Calculated properties

## otherwise Cl-covered Si(001)-2×1, reaction H2Se(g) → SeH* + H* (dissociative adsorption) at the two atoms of one dimer (bare Si and bare Si), 2.36 nm² cell
HSE06-D3(BJ)//r2SCAN+rVV10 results
remark: r2SCAN+rVV10 missed its lab check on barriers
activation barrier (from the adsorbed state): 0.18 eV
transition-state energy (relative to the separated reactants): -1.19 eV
reverse barrier: 1.79 eV

## OH-covered Cu2O(100) (5.6 bridging OH per nm²), a model for native Cu oxide, reaction C5H7O2* + H* → Hacac at a full inhibitor layer of acetylacetone (enol) (bound by Hacac + OH* → C5H7O2* + H2O; 2.8 per nm²), A = 1.43 nm² per cell
optB88-vdW//r2SCAN+rVV10 results
remark: r2SCAN+rVV10 missed its lab check on layers' densities and losses; the saddle may be that of another motion
activation barrier: 1.86 eV